Simulation summary

| Formula | Case | Functional | Hf Hirshfeld charge (product) [e] | Hirshfeld partial charge on Si at the reaction center of the product [e] |
|---|---|---|---|---|
| gas-phase reaction Hf(CH3)2Cp2 + cyclo[OSiH2OSiH2] → Hf(OSiH2OSiH2(cyclo[CHCHCHCHCH]))(CH3)2Cp | second reactant: a molecular model of a siloxane ring of two Si; surface modeled: silica | ωB97X-D3(BJ) | 0.69 | 0.41 |